Q: What does DFT (r2SCAN) give for Y3PtIn3Sn2 (P-62m)?
A: The CIELAB lightness is 78, the a* value is -1, the b* is 1 and the C* is 1.

Q: What does DFT (r2SCAN) give for S$_{3}$Zr$_{2}$ (R-3)?
A: The CIELAB lightness is 51, the a* value is 23, the b* is -6 and the C* is 23.

Q: What does r2SCAN+rVV10 give for BiGaIn$_{2}$ (P4/mmm)?
A: The CIELAB lightness is 94, the a* value is 1, the b* is -1 and the C* is 1.

Task: estimate the DFT (r2SCAN) result for A15 Nb$_{3}$Te.
Answer: CIELAB lightness 83, a* value -2, b* 5 and C* 5

Q: What does DFT (r2SCAN) give for AuPrSn (P6$_{3}$mc)?
A: The CIELAB lightness is 81, the a* value is -2, the b* is 11 and the C* is 11.

Task: estimate the r2SCAN+U result for Ac$_{2}$BaMn$_{2}$O$_{7}$ (I4/mmm).
Answer: CIELAB lightness 37, a* value 0.00, b* 2 and C* 2

Task: estimate the DFT (r2SCAN) result for As$_{3}$Ca$_{3}$Ir$_{2}$ (Cmcm).
Answer: CIELAB lightness 70, a* value -2, b* 6 and C* 6

Q: What does DFT (r2SCAN) give for Ag$_{2}$La$_{3}$Si$_{4}$Zn$_{2}$ (Immm)?
A: The CIELAB lightness is 77, the a* value is -1, the b* is 1 and the C* is 1.

Task: estimate the DFT (r2SCAN) result for Ba$_{4}$O$_{12}$Sn$_{3}$Y (Im-3m).
Answer: CIELAB lightness 36, a* value -1, b* -4 and C* 5

Task: estimate the DFT (r2SCAN) result for WC-type MoN.
Answer: CIELAB lightness 70, a* value 12, b* 12 and C* 17

Task: estimate the r2SCAN+rVV10 result for BaAg2TeSe4 (I222).
Answer: CIELAB lightness 64, a* value 5, b* 1 and C* 5

Task: estimate the DFT (r2SCAN) result for Co$_{3}$Ni$_{4}$ (I4/mmm).
Answer: CIELAB lightness 84, a* value 1, b* -2 and C* 2

Task: estimate the DFT (r2SCAN) result for AgBaIn$_{5}$ (P4/mmm).
Answer: CIELAB lightness 89, a* value 1, b* 2 and C* 2

Q: What does DFT (r2SCAN) give for Mg$_{3}$Rh$_{3}$Sc (Cmmm)?
A: The CIELAB lightness is 77, the a* value is -1, the b* is 3 and the C* is 3.

Q: What does DFT (r2SCAN) give for IrZn (P-6m2)?
A: The CIELAB lightness is 81, the a* value is -6, the b* is 1 and the C* is 6.

Task: estimate the DFT (r2SCAN) result for Y2ScNi (Pnma).
Answer: CIELAB lightness 77, a* value 0.00, b* -2 and C* 2